Simulation summary

According to MACE-MPA-0 (machine-learned potential), half-Heusler SnIrNb (-1.6% isotropic strain within the (001) plane) has an elastic strain energy of 7.086 meV/atom and a mean in-plane normal stress in the tension-positive convention of -3.463 GPa.